Pb<sub>2</sub>CuAuO<sub>4</sub> (P4/mmm), constrained to the Ba<sub>2</sub>CuAuO<sub>4</sub> lattice / MACE-MPA-0 (machine-learned potential) / lowest zone-center optical phonon frequency (negative if imaginary) -149.2 cm⁻¹